First-principles data

Q: What does rev-vdW-DF2//r2SCAN+rVV10 give for the reaction [C5HF6O2]* + Ru(EtCp)2 → EtCp* + [C5HF6O2]Ru(EtCp)* (Ru(EtCp)2 = bis(ethylcyclopentadienyl)ruthenium) at a full inhibitor layer of hexafluoroacetylacetone (enol) (bound by Hhfac → C5HO2F6* + ½ H2; 2.7 per nm²) on bare copper(111) (surface cell area 1.48 nm²) (remark: not checked against measurements; from a constrained structure, not a true saddle)?
A: The transition-state energy relative to the separated reactants is 3.49 eV and the energy barrier with respect to the adsorbed state is 3.93 eV.

Task: estimate the RPBE//r2SCAN+rVV10 result for the reaction C6H17N2Si* + H2O → SiMe2(NMe2)2 + OH* at a full inhibitor layer of bis(dimethylamino)dimethylsilane (bound by SiMe2(NMe2)2 → SiC6H17N2* + ½ H2; 2.0 per nm²) on bare molybdenum(110) (surface cell area 1.54 nm²) (remark: r2SCAN+rVV10 missed its lab check on layers' densities and losses; other bonds change too).
Answer: energy change of reaction from isolated reactants to adsorbed products -0.59 eV, reaction energy to the fully separated products, referenced to the separated reactants -2.50 eV and energy of desorption of the volatile product -1.91 eV

Q: What does GGA-PBEsol give for Hf$_{0.5}$Zr$_{0.5}$O$_2$ in the tetragonal P42/nmc structure with Lu replacing 12.5% of the cations, charge-balanced by vacancies on 3.12% of the O sites (no applied stress, one SQS realization with cell contents Hf$_{14}$Zr$_{14}$Lu$_4$O$_{62}$) (remark: the same calculation in r2SCAN+rVV10 missed its lab check; the tetragonal cell is distorted, and is tetragonal only on average)?
A: The orientationally averaged static dielectric constant, clamped cell is 33.1, the lowest eigenvalue of the clamped static dielectric tensor is 26.9, the middle principal static relative permittivity at fixed strain is 34.2 and the largest principal static dielectric constant at fixed strain is 38.2.

Task: estimate the HSE06 on r2SCAN geometries result for an O atom (neighbours Ga at 1.84 Å (which has 3 O), Zn at 2.00 Å (4 O), Zn at 2.03 Å (4 O), Zn at 2.20 Å (4 O); 2.6 Å from the defect) at an O vacancy (charge +1; the missing O was bonded to 1 In, 1 Ga and 2 Zn; nearest metals Ga at 1.7 Å, Zn at 2.3 Å, In at 2.4 Å, Zn at 2.5 Å and Zn at 3.3 Å) in amorphous In-Ga-Zn oxide (In:Ga:Zn = 4:1:1) (remark: not checked against measurements; a learned potential made the glass; it may ionize in a larger cell; this form is never the stable one in HSE06).
Answer: A$_{iso}$(¹⁷O) -50.3 MHz, smallest-magnitude ¹⁷O A-tensor principal component -40.8 MHz, ¹⁷O hyperfine principal value (intermediate in magnitude) -41.1 MHz and ¹⁷O HFC tensor principal value of greatest magnitude -69.2 MHz

Task: estimate the PBE0-D3(BJ) on r2SCAN+rVV10 geometries result for the reaction Si-C + HF → Si-F + H-C of one molecule with one Si-C bond in hydrogenated amorphous silicon carbide (SiC:H) with 42% H (modelled as Si40C44H60) (at the bond with the lowest transition state found) (remark: barely checked against measurements; the glass is a bond-switching model; probably about 0.2 eV too low, to judge by coupled cluster on molecules).
Answer: barrier to reaction from the molecule's energetically most favourable state beside the bond 1.01 eV

Task: estimate the ωB97M-V//ωB97X-D3(BJ) result for the gas-phase reaction of RhCl(CO)$_2$ with CH$_3$CH$_2$I giving the oxidative-addition product Rh(C$_2$H$_5$)ClI(CO)$_2$ (remark: this method missed its lab check on transition metals' reaction enthalpies).
Answer: Δ$_r$H(298 K) -76.3 kJ mol⁻¹, Δ$_r$G(100 °C, 1 bar) -11.3 kJ mol⁻¹, Δ$_r$G(200 °C, 1 bar) 6.8 kJ mol⁻¹, Δ$_r$G(300 °C, 1 bar) 24.9 kJ mol⁻¹ and Δ$_r$G(400 °C, 1 bar) 42.8 kJ mol⁻¹

Q: What does HSE06 on r2SCAN geometries give for P63mc 4H-SiC with 1.56% substitution of C by Ge (7.6×10²⁰ cm⁻³) (r2SCAN cell dimensions of the dopant-free crystal, periodic neutral dopants, k site 4-fold coordinated by Si, local point group 3m, spin-orbit effects excluded) (remark: not checked against measurements; another form is close in energy, and other methods may prefer it; the valence band edge is ill-defined)?
A: The computed mean energy of the Ge p level in the gap (above the valence band edge) is 0.020 eV, the computed bottom of the Ge p level in the gap (above the valence band edge) is -0.10 eV, the computed top of the Ge p level in the gap (above the valence band edge) is 0.12 eV, the in-gap Ge p-level filling is 100 % and the share on Ge of the Ge p level in the gap is 26 %.

Task: estimate the ωB97X-D3(BJ) result for the gas-phase ligand-exchange reaction Al(CH$_3$)$_2$Cl + AlI$_3$ → Al(CH$_3$)ClI + Al(CH$_3$)I$_2$.
Answer: S(products) − S(reactants) at 298 K and 1 bar 30.7 J/(mol K) and reaction zero-point energy change ΔE$_{ZPE}$ 0.8 kJ mol⁻¹

Task: estimate the ωB97M-V//ωB97X-D3(BJ) result for gaseous Cl2 (name: chlorine).
Answer: proportion of Cl 3p character in the extra electron's orbital in the optimised anion structure 98 % and r$_{rms}$ (added-electron orbital, anion at its optimized geometry) 1.7 Å

Task: estimate the r2SCAN meta-GGA result for a Ga atom (bonded to 5 O; 3.83 Å from the defect) at an O vacancy holding two H (charge +2; as one H on metal and a hydroxyl; the missing O was bonded to 1 In and 2 Ga; nearest metals Ga at 1.6 Å, In at 2.1 Å, Ga at 2.7 Å, Ga at 3.0 Å and In at 3.2 Å) in a-InGaO (In:Ga = 1:1) (remark: such values missed their lab check; a learned potential made the glass).
Answer: ⁷¹Ga C_Q -16.0 MHz and electric-field-gradient (EFG) asymmetry η 0.75

Task: estimate the r2SCAN meta-GGA result for WN (space group Pm-3m).
Answer: mean Bader charge on tungsten 1.46 e and mean Bader charge on nitrogen -1.46 e

Task: estimate the r2SCAN+rVV10 result for the band of the Si-O stretch of OH bonded to Si (mixed with the motion of the slab's own bonds; bend of OH bonded to Si; one mode per cell) at the reacting site before the step O-HfCl3* + N2H4 → O-HfCl2(NHNH2)* + HCl (earlier: HfCl4 binds at O-H and loses Cl as HCl) on α-cristobalite SiO$_2$(101) slab bearing 4.9 single silanols (≡Si-OH) per square nanometer of surface (1.6 nm² surface cell).
Answer: mean bond length ⟨r⟩ of the stretching bonds 1.619 Å, Cartesian interatomic force constant along the bond 27.7 eV/Å² and contribution of the assigned motion to the band 47 %

Q: What does HSE06 on r2SCAN geometries give for an O atom (bonded to 1 In and 3 Ga at 1.95 to 2.27 Å) in amorphous In-Ga oxide (In:Ga = 2:1) (defect-free, quenched sample 2) (remark: such values missed their lab check; a learned potential made the glass)?
A: The electric quadrupole coupling constant C_Q of the O-17 nucleus is -2.56 MHz.

Task: estimate the r2SCAN+rVV10//rev-vdW-DF2 result for the surface reaction Ta(NH$_3$)I* → TaI* + NH$_3$* on the N termination of ε-phase TaN(10-11) (remark: this method puts whole depositions too far uphill).
Answer: Δ$_r$E for separately adsorbed species -0.32 eV

Q: What does detailed balance with unit sticking on rev-vdW-DF2 give for CH$_3$NH$_2$* on the Ni-terminated δ-Ni$_2$Si(100) surface (axes b < a < c) (remark: this method missed its lab check on binding energies)?
A: The log10(k$_{des}$/s⁻¹) at 200 °C is 2.1, the log10(k$_{des}$/s⁻¹) at 300 °C is 4.6 and the log10(k$_{des}$/s⁻¹) at 400 °C is 6.2.

Task: estimate the HSE06 ΔSCF on r2SCAN+rVV10 geometries result for an N atom (in C8H25N4Sn; bonded to 2 C and Sn; accepting an H bond from O) of reacted Sn(NMe2)4 (turned into C8H25N4Sn (with H from the slab, on Hf and O)) on a-HfO$_2$ functionalized with OH at 6.7 groups/nm² (surface coverage 0.84 nm⁻²) (remark: not checked against measurements; one small patch, and a learned potential made the glass; other products may be lower).
Answer: N 1s CLS w.r.t. N coordinated to 2 C and 1 Sn in a free Sn(NMe2)4 molecule -0.53 eV